Calculated properties

La2CuAu [Amm2] by r²SCAN (remark: metallic, and in good metals electrons carry most of the heat) => electronic thermal conductivity from the Wiedemann–Franz law at 300 K 20 W m⁻¹ K⁻¹, B/G 4.57, longitudinal wave velocity 3.05 km s⁻¹, shear wave velocity 1.25 km s⁻¹, Debye velocity 1.42 km s⁻¹, Θ_D 142 K, minimal lattice thermal conductivity (k_min) 0.35 W m⁻¹ K⁻¹
Ti6Al2P [P-62m] by r²SCAN (remark: metallic, and in good metals electrons carry most of the heat) => electronic thermal conductivity from the Wiedemann–Franz law at 300 K 20 W m⁻¹ K⁻¹, B/G 1.73, longitudinal wave velocity 7.45 km s⁻¹, shear wave velocity 4.25 km s⁻¹, Debye velocity 4.73 km s⁻¹, Θ_D 557 K, minimal lattice thermal conductivity (k_min) 1.4 W m⁻¹ K⁻¹
RuSn2 [I4/mcm] by r²SCAN (remark: metallic, and in good metals electrons carry most of the heat) => electronic thermal conductivity from the Wiedemann–Franz law at 300 K 38 W m⁻¹ K⁻¹, B/G 1.95, longitudinal wave velocity 4.84 km s⁻¹, shear wave velocity 2.67 km s⁻¹, Debye velocity 2.98 km s⁻¹, Θ_D 329 K, minimal lattice thermal conductivity (k_min) 0.78 W m⁻¹ K⁻¹
BaCoRhGe2 [I-4m2] by r²SCAN (remark: metallic, and in good metals electrons carry most of the heat) => electronic thermal conductivity from the Wiedemann–Franz law at 300 K 35 W m⁻¹ K⁻¹, B/G 1.59, longitudinal wave velocity 4.10 km s⁻¹, shear wave velocity 2.39 km s⁻¹, Debye velocity 2.66 km s⁻¹, Θ_D 288 K, minimal lattice thermal conductivity (k_min) 0.66 W m⁻¹ K⁻¹
Zr2IrSi2 [P4/mbm] by r²SCAN (remark: metallic, and in good metals electrons carry most of the heat) => electronic thermal conductivity from the Wiedemann–Franz law at 300 K 9.4 W m⁻¹ K⁻¹, B/G 1.69, longitudinal wave velocity 6.24 km s⁻¹, shear wave velocity 3.59 km s⁻¹, Debye velocity 3.98 km s⁻¹, Θ_D 465 K, minimal lattice thermal conductivity (k_min) 1.1 W m⁻¹ K⁻¹
BaMg2InGa [I4mm] by r²SCAN (remark: metallic, and in good metals electrons carry most of the heat) => electronic thermal conductivity from the Wiedemann–Franz law at 300 K 40 W m⁻¹ K⁻¹, B/G 1.37, longitudinal wave velocity 4.16 km s⁻¹, shear wave velocity 2.53 km s⁻¹, Debye velocity 2.80 km s⁻¹, Θ_D 275 K, minimal lattice thermal conductivity (k_min) 0.56 W m⁻¹ K⁻¹
MnP-type PdSi by r²SCAN (remark: metallic, and in good metals electrons carry most of the heat) => electronic thermal conductivity from the Wiedemann–Franz law at 300 K 49 W m⁻¹ K⁻¹, B/G 2.45, longitudinal wave velocity 5.77 km s⁻¹, shear wave velocity 2.97 km s⁻¹, Debye velocity 3.32 km s⁻¹, Θ_D 403 K, minimal lattice thermal conductivity (k_min) 1.1 W m⁻¹ K⁻¹
A15 Ta3Sn by r²SCAN (remark: metallic, and in good metals electrons carry most of the heat) => electronic thermal conductivity from the Wiedemann–Franz law at 300 K 4.9 W m⁻¹ K⁻¹, B/G 5.08, longitudinal wave velocity 4.03 km s⁻¹, shear wave velocity 1.59 km s⁻¹, Debye velocity 1.80 km s⁻¹, Θ_D 203 K, minimal lattice thermal conductivity (k_min) 0.57 W m⁻¹ K⁻¹
YMgRh [Pnma] by r²SCAN (remark: metallic, and in good metals electrons carry most of the heat) => electronic thermal conductivity from the Wiedemann–Franz law at 300 K 29 W m⁻¹ K⁻¹, B/G 2.76, longitudinal wave velocity 4.69 km s⁻¹, shear wave velocity 2.32 km s⁻¹, Debye velocity 2.60 km s⁻¹, Θ_D 283 K, minimal lattice thermal conductivity (k_min) 0.69 W m⁻¹ K⁻¹
Sr3Pd2P4 [C2/m] by r²SCAN (remark: metallic, and in good metals electrons carry most of the heat) => electronic thermal conductivity from the Wiedemann–Franz law at 300 K 8.7 W m⁻¹ K⁻¹, B/G 1.73, longitudinal wave velocity 5.10 km s⁻¹, shear wave velocity 2.91 km s⁻¹, Debye velocity 3.24 km s⁻¹, Θ_D 346 K, minimal lattice thermal conductivity (k_min) 0.78 W m⁻¹ K⁻¹
CaYSe2 [R-3m] by r2SCAN+rVV10 (remark: metallic, and in good metals electrons carry most of the heat) => Wiedemann–Franz estimate of the electron thermal conductivity in r2SCAN at 300 K 26 W m⁻¹ K⁻¹, B/G 1.57, longitudinal wave velocity 5.12 km s⁻¹, shear wave velocity 3.00 km s⁻¹, Debye velocity 3.33 km s⁻¹, Θ_D 341 K, minimal lattice thermal conductivity (k_min) 0.73 W m⁻¹ K⁻¹
FeCo4 [I4/m] by r²SCAN (remark: metallic, and in good metals electrons carry most of the heat) => electronic thermal conductivity at 300 K from the Wiedemann–Franz law (PBEsol) 220 W m⁻¹ K⁻¹, B/G 1.84, longitudinal wave velocity 6.33 km s⁻¹, shear wave velocity 3.55 km s⁻¹, Debye velocity 3.95 km s⁻¹, Θ_D 527 K, minimal lattice thermal conductivity (k_min) 1.5 W m⁻¹ K⁻¹